Simulation summary

Crystal, System, Functional, Bader charge of the reacting Zn atom in the activated complex [e], Bader charge of the reacting S atom in the activated complex [e], Bader charge of the reacting C atom in the activated complex [e], Bader charge of the reacting Cl atom in the activated complex [e]
adsorbate-free zinc-blende ZnS(110) surface, "etch step CH3Cl(g) → CH3 (on 1 S) + Cl (on 1 Zn) (CH3Cl breaking its C-Cl bond), in-plane supercell area: 1.22 nm2", r2SCAN+rVV10, 1.00, -0.82, 0.04, -0.51